[PBE] disodium trititanate in P21/m (remark: the highest of several in any direction): ωLO(q → 0) = 911 cm-1
[r2SCAN] Cs2SnI6 in Fm-3m (remark: the highest of several): ωLO(q → 0) = 173 cm-1
[PBE] orthorhombic diantimony trisulfide (remark: the highest of several in any direction): ωLO(q → 0) = 331 cm-1
[r2SCAN+rVV10] gurimite (barium orthovanadate) (remark: the highest of several in any direction): ωLO(q → 0) = 938 cm-1
[HSE06] perovskite YTiO3 in Pnma (remark: the highest of several in any direction): ωLO(q → 0) = 693 cm-1
[PBE0] tetragonal sodium tetrathioantimonate in P-421c (remark: the highest of several in any direction): ωLO(q → 0) = 414 cm-1
[PBEsol+U, on the crystal relaxed again in that, with a U of 2.8 eV on Cr] spinel zinc chromite (remark: the highest of several): ωLO(q → 0) = 686 cm-1
[r2SCAN0] bismuth tellurium iodide in P3m1 (remark: the highest of several in any direction): ωLO(q → 0) = 159 cm-1
[r2SCAN] sellaite (magnesium difluoride) (remark: the highest of several in any direction): ωLO(q → 0) = 623 cm-1
[r2SCAN+U] monoclinic copper monoxide in C2/c (remark: the highest of several in any direction; with HSE06's ε∞): ωLO(q → 0) = 667 cm-1
[HSE06+D3] orthorhombic PdSe2 in Pbca (remark: the highest of several in any direction): ωLO(q → 0) = 273 cm-1
[HSE06+D3] 1T-platinum disulphide in P-3m1 (remark: the highest of several in any direction): ωLO(q → 0) = 353 cm-1